Calculated properties

formula; symmetry; system; functional; 4ph share of the total scattering rate of heat-carrying phonons in a PBEsol phonon BTE calculation at 300 K [%]; MFP above which phonons contribute half of κL at 300 K from the Boltzmann transport equation with PBEsol [nm]
cubic Nb3Ni3C; Fd-3m; temperature: 300; DFT (PBEsol); 16.0; 21.6